Ta2Pt2SiGe [Pmn21, orthorhombic] / BLYP (remark: doubtful: it includes the strain energy of another functional's geometry) / energy relative to the composition-weighted average of TaPtSi and TaPtGe in their Pnma forms 4.330 meV per atom